[hybrid DFT (HSE06)] NaPbIrH6 [F-43m]: lattice constant a = 7.437 Å, density = 6.919 g/cm³, mean distance to the nearest neighbour = 1.886 Å
[DFT (r2SCAN)] Ca2RhZn3 [R-3m]: phonon-limited resistivity at 300 K = 26.6 μΩ cm
[hybrid DFT (HSE06)] LaNi2Ga [R-3m]: formation energy = -0.54 eV per atom
[DFT (r2SCAN)] GdCuMnGe2 [I-4m2]: lowest optical phonon at the zone centre (negative if imaginary) = 91.37 cm⁻¹